First-principles data

Q: What does DFT (PBEsol) give for ilmenite-type SnZnO3 in R-3, rhombohedral ((0001) in-plane biaxial strain of +2%)?
A: The average electron effective mass is 0.17 mₑ.

Q: What does r2SCAN+D3(BJ) give for rhombohedral CuScO2?
A: The average electron effective mass is 0.68 mₑ.

Task: estimate the r2SCAN meta-GGA result for orthorhombic SnHf3O8 in Amm2, orthorhombic.
Answer: average electron effective mass 0.54 mₑ

Task: estimate the r2SCAN meta-GGA result for tetragonal Hf2CaSrO6 in I-42m, tetragonal.
Answer: average electron effective mass 0.82 mₑ

Q: What does DFT (PBE) give for rhombohedral AlInCdO4 in R3m, rhombohedral?
A: The average electron effective mass is 0.21 mₑ.

Q: What does PBE+D3(BJ) give for monoclinic LiBO2 in P21/c, monoclinic?
A: The average electron effective mass is 0.63 mₑ.

Task: estimate the WC result for cubic BiInCs2F6 in Fm-3m, cubic.
Answer: average electron effective mass 0.42 mₑ

Q: What does DFT (PBE) give for MgAgAs-type PtTiGe?
A: The average electron effective mass is 0.56 mₑ.

Task: estimate the PBE+U result for TiSiO4 in Cmmm.
Answer: average electron effective mass 0.92 mₑ

Task: estimate the BLYP result for cubic SnPbO3 in Pm-3m, cubic (cell parameters taken from PbTiO3).
Answer: average electron effective mass 0.28 mₑ

Q: What does GLLB-SC give for K2PtC2 in P-3m1 (+3% uniaxial strain along [11-20]) (remark: doubtful)?
A: The average electron effective mass is 0.35 mₑ.

Task: estimate the DFT (PBEsol) result for rhombohedral Nb2NaKO6 in R3m, rhombohedral ([0001], [1-100] shear strain component = +1.2%).
Answer: average electron effective mass 0.75 mₑ

Q: What does DFT (PBE) give for orthorhombic VNa3As2Cl2 in Fmm2, orthorhombic (remark: doubtful)?
A: The average electron effective mass is 3.50 mₑ.

Q: What does GLLB-SC give for trigonal ordered Ga0.5Al0.5P in P3m1, trigonal?
A: The average electron effective mass is 0.30 mₑ.

Q: What does DFT (PBE) give for tetragonal Zn4PbS5 in I-4m2, tetragonal (cell parameters taken from CdZn4S5) (remark: doubtful)?
A: The average electron effective mass is 0.90 mₑ.

Q: What does DFT (PBE) give for a 2D slab of ordered WTe0.5Se1.5 (remark: doubtful)?
A: The average electron effective mass is 0.49 mₑ.